First-principles data

compound	symmetry	functional	result
TaGa2	I41/amd	r²SCAN	interband part of Im ε(ω) at a photon energy of 3 eV 15; interband part of Im ε(ω) at a photon energy of 5 eV 14
La2YC6	C2/m	r²SCAN	interband part of Im ε(ω) at a photon energy of 3 eV 1.6; interband part of Im ε(ω) at a photon energy of 5 eV 2.2
Pd2RuSe2	Ibam	r²SCAN	interband part of Im ε(ω) at a photon energy of 3 eV 13; interband part of Im ε(ω) at a photon energy of 5 eV 5.6
Y2Ru2B2C	C2/m	r²SCAN	interband part of Im ε(ω) at a photon energy of 0.5 eV 32; interband part of Im ε(ω) at a photon energy of 0.75 eV 22; interband part of Im ε(ω) at a photon energy of 1 eV 16; interband part of Im ε(ω) at a photon energy of 1.25 eV 13; interband part of Im ε(ω) at a photon energy of 1.5 eV 15; interband part of Im ε(ω) at a photon energy of 2 eV 17
BaPdZn	P-6m2	r²SCAN	interband part of Im ε(ω) at a photon energy of 0.5 eV 33; interband part of Im ε(ω) at a photon energy of 0.75 eV 32; interband part of Im ε(ω) at a photon energy of 1 eV 22; interband part of Im ε(ω) at a photon energy of 1.25 eV 20; interband part of Im ε(ω) at a photon energy of 1.5 eV 18; interband part of Im ε(ω) at a photon energy of 2 eV 14
TaNbNi	Ima2	r²SCAN	interband part of Im ε(ω) at a photon energy of 0.5 eV 82; interband part of Im ε(ω) at a photon energy of 0.75 eV 69; interband part of Im ε(ω) at a photon energy of 1 eV 55; interband part of Im ε(ω) at a photon energy of 1.25 eV 43; interband part of Im ε(ω) at a photon energy of 1.5 eV 37; interband part of Im ε(ω) at a photon energy of 2 eV 26
Cu4Au3Ge	P4/mmm	r²SCAN	interband part of Im ε(ω) at a photon energy of 3 eV 9.3; interband part of Im ε(ω) at a photon energy of 5 eV 6.2
FeCoGa2	P4/mmm	r²SCAN	interband part of Im ε(ω) at a photon energy of 0.5 eV 39; interband part of Im ε(ω) at a photon energy of 0.75 eV 42; interband part of Im ε(ω) at a photon energy of 1 eV 44; interband part of Im ε(ω) at a photon energy of 1.25 eV 31; interband part of Im ε(ω) at a photon energy of 1.5 eV 24; interband part of Im ε(ω) at a photon energy of 2 eV 13
Ta2NiAl	P4mm	r²SCAN	interband part of Im ε(ω) at a photon energy of 3 eV 15; interband part of Im ε(ω) at a photon energy of 5 eV 13
Au8Zn3Ga2	Cmmm	r²SCAN	interband part of Im ε(ω) at a photon energy of 3 eV 5.6; interband part of Im ε(ω) at a photon energy of 5 eV 4.0
TiW	I4/mmm	r²SCAN	interband part of Im ε(ω) at a photon energy of 0.5 eV 106; interband part of Im ε(ω) at a photon energy of 0.75 eV 76; interband part of Im ε(ω) at a photon energy of 1 eV 52; interband part of Im ε(ω) at a photon energy of 1.25 eV 29; interband part of Im ε(ω) at a photon energy of 1.5 eV 20; interband part of Im ε(ω) at a photon energy of 2 eV 17
LaRuAl3	P63/mmc	r²SCAN	interband part of Im ε(ω) at a photon energy of 0.5 eV 31; interband part of Im ε(ω) at a photon energy of 0.75 eV 35; interband part of Im ε(ω) at a photon energy of 1 eV 26; interband part of Im ε(ω) at a photon energy of 1.25 eV 31; interband part of Im ε(ω) at a photon energy of 1.5 eV 23; interband part of Im ε(ω) at a photon energy of 2 eV 18
cubic antiperovskite Ni3ZnN	-	r²SCAN	interband part of Im ε(ω) at a photon energy of 0.5 eV 66; interband part of Im ε(ω) at a photon energy of 0.75 eV 16; interband part of Im ε(ω) at a photon energy of 1 eV 12; interband part of Im ε(ω) at a photon energy of 1.25 eV 11; interband part of Im ε(ω) at a photon energy of 1.5 eV 15; interband part of Im ε(ω) at a photon energy of 2 eV 12
Y2Pt3GaSn4	P-4m2	r²SCAN	interband part of Im ε(ω) at a photon energy of 3 eV 15; interband part of Im ε(ω) at a photon energy of 5 eV 7.8
Zr2TiIr3	Immm	r²SCAN	interband part of Im ε(ω) at a photon energy of 0.5 eV 32; interband part of Im ε(ω) at a photon energy of 0.75 eV 39; interband part of Im ε(ω) at a photon energy of 1 eV 33; interband part of Im ε(ω) at a photon energy of 1.25 eV 27; interband part of Im ε(ω) at a photon energy of 1.5 eV 25; interband part of Im ε(ω) at a photon energy of 2 eV 22
Sc4AsS4	I4/m	r²SCAN	interband part of Im ε(ω) at a photon energy of 0.5 eV 8.2; interband part of Im ε(ω) at a photon energy of 0.75 eV 2.7; interband part of Im ε(ω) at a photon energy of 1 eV 2.3; interband part of Im ε(ω) at a photon energy of 1.25 eV 3.4; interband part of Im ε(ω) at a photon energy of 1.5 eV 5.3; interband part of Im ε(ω) at a photon energy of 2 eV 4.8